First-principles data

Compound & Space group & Method & Remark & Result & experiment \\
\hline
Cs2HAsO4·2H2O & P21/c & r2SCAN+rVV10 & - & calculated least direct gap 4.99 eV & - \\
orthorhombic Li2S3Si & #36 & hybrid DFT (HSE06) & - & calculated least direct gap 4.36 eV; density 1.96 g/cm³; energy above competing phases 3 meV/atom & density = 1.97 g/cm³ (equilibrium orthorhombic, calculated from lattice parameters) \\
monoclinic ClHPbS & #12 & r2SCAN+rVV10 & - & calculated least direct gap 2.69 eV & - \\
PbSb2O6-type CaSb2O6 & P-31m & hybrid DFT (HSE06) & - & calculated least direct gap 5.06 eV & - \\
orthorhombic La2MgO6Ti & #51 & hybrid DFT (HSE06) & - & calculated least direct gap 4.50 eV & - \\
tetragonal CsO2Tl & #140 & DFT (r2SCAN) & - & calculated least direct gap 1.96 eV & - \\
monoclinic BeCN2 & #7 & hybrid DFT (HSE06) & - & calculated least direct gap 3.03 eV & - \\
cubic F6GaLiRb2 & #225 & hybrid DFT (HSE06) & - & calculated least direct gap 8.85 eV & - \\
orthorhombic HoKO6Ti2 & #31 & hybrid DFT (HSE06) & 4f levels left out & calculated least direct gap 3.91 eV & - \\
monoclinic BrCl2Pt & #12 & hybrid DFT (HSE06) & - & calculated least direct gap 1.70 eV & - \\
orthorhombic CuC6N4H8 & #43 & hybrid DFT (HSE06) & - & calculated least direct gap 4.28 eV & - \\
rhombohedral perovskite Br3CsGe & - & r2SCAN+rVV10 & - & calculated least direct gap 1.20 eV & - \\